Simulation summary

ilmenite KSbO3, (11-20) surface plane, 10.8 Å film
functional: GGA-PBEsol
electron affinity χ: 4.01 eV

cubic SrSi2, As-for-Si substitution, 1 in 16
functional: SevenNet-l3i5 (machine-learned potential)
energy of substitution: -0.54 eV

rhombohedral GaAlO3 [No. 148], (11-20) surface plane, 4.9 Å film
functional: PBE+D3(BJ)
VBM depth below vacuum: 6.86 eV

BiSbSe2Te [R3m]
functional: rVV10
electron band mass: 0.11 m_0

WNbTe4, neutral Nb-on-Te antisite (next to 2 Nb and 1 W) in a sheet, 36-atom cell
functional: r²SCAN
separation of the outermost nuclei along the surface normal: 4.156 Å
average outward displacement of the defect's nearest neighbors: -0.082 Å
maximum host-atom displacement: 0.302 Å

hexagonal-diamond Ge [No. 194], (0001) surface plane, 9.9 Å film, hydrogen-capped
functional: GGA-PBEsol
calculated E_gap: 0.18 eV

Si4GeC3 [P-43m], neutral Si interstitial, 32-atom cell
functional: GGA-PBE
maximum host-atom displacement: 1.559 Å

monoclinic SnGeS2Se2 [No. 10], 2D slab, 1 layer
functional: PBEsol+D3(BJ)
calculated E_gap: 0.22 eV

tetragonal LiAgF2 [No. 122], Zn-for-Li substitution, 1 in 8
functional: GGA-PBE
energy of substitution: 2.34 eV

tetragonal HfTiZr2O8 [No. 121], neutral Hf self-interstitial, 24-atom cell
functional: HSE
calculated widest DOS gap near the Fermi level E_F: 3.250 eV
calculated electronic gap between occupied and empty levels: 0.423 eV

tetragonal BaSrTi2O6 [No. 107]
functional: DFT-LDA
remark: doubtful: it includes the strain energy of another functional's geometry
formation energy referenced to the P4mm phases of BaTiO3 and SrTiO3: 8.309 meV/atom

Si-I, (001) surface plane, 4.1 Å film, hydrogen-capped
functional: GGA-PBEsol
VBM depth below vacuum: 5.58 eV

trigonal SnSi3 [No. 164], (10-10) surface plane, 10.5 Å film, hydrogen-capped
functional: revTPSS
electron affinity χ: 4.00 eV

monoclinic LuGaO3 [No. 12]
functional: HSE06@PBE
calculated widest DOS gap near the Fermi level E_F: 4.783 eV
calculated electronic gap between occupied and empty levels: 4.783 eV

antiferrodistortive EuTiO3, N-for-O substitution (6-fold site), 16.7% N
functional: GGA-PBEsol
a: 5.373 Å
c: 7.977 Å
⟨d⟩ from the doped site to its 2 NNs: 1.919 Å
atomic volume change ΔΩ/Ω_0: -0.446 %

cubic Ni2AuSn [No. 225]
functional: SevenNet-0 (machine-learned potential)
formation enthalpy: -0.13 eV per atom

monoclinic Ge3SSeTe [No. 8], Li-for-Ge substitution (next to 3 Se and 3 Te), under -1.5% of biaxial strain in the (11-20) plane, 1 in 12
functional: PET-MAD-S 1.6 (machine-learned potential)
energy of substitution: -2.23 eV

marcasite-type RuAs2 [Pnnm], (010) surface, 12.3 Å film
functional: HSE
VBM depth below vacuum: 5.55 eV

monoclinic ZrW3Te8 [No. 6]
functional: r²SCAN+SOC
DOS near E_F (about ±0.4 eV): 0.430 states/eV per atom

VPt3 [Pm-3m], (111) surface, 9.1 Å film
functional: r²SCAN
net spin moment: 0.29 μB per atom

monoclinic Ga5Al2As7 [No. 8], neutral As self-interstitial, 42-atom cell, from the pure elements
functional: GGA-PBE
remark: doubtful: it includes the strain energy of another functional's geometry
formation energy: 3.48 eV

orthorhombic WMoGeSi3 [No. 38], (010) surface plane, 4.6 Å film
functional: WC
vacuum work function: 4.49 eV

beta-Si3N4, neutral N-site vacancy (site 1 of 2), 28-atom cell, Si-rich
functional: GGA-PBE
remark: doubtful: it includes the strain energy of another functional's geometry
formation energy: 3.40 eV

Ag9Ga2Sn [P-3m1]
functional: DFT-LDA
remark: doubtful: it includes the strain energy of another functional's geometry
formation energy referenced to the Pm-3m phases of Ag3Ga and Ag3Sn: 6.708 meV/atom